DFT results

Within LDA, AuGa2AlP4 in Pm (remark: doubtful: it includes the strain energy of another functional's geometry) is found to have a heat of formation of -0.22 eV/atom. wurtzite Si0.5Ge0.5 (-2.4% biaxial strain in the (0001) plane, other dimensions held) was studied in Tersoff (force field), where its lowest optical phonon frequency at Γ (imaginary shown as negative) equals 130.3 cm-1. KLaSn2O6 in P4/mmm was studied in revPBE, where its calculated band gap equals 1.60 eV. ordered Ba0.5Sr0.5ZrO3 in Amm2 (-1.5% biaxial strain in the (001) plane) was studied in HSE06@PBE, where its calculated band gap equals 5.19 eV.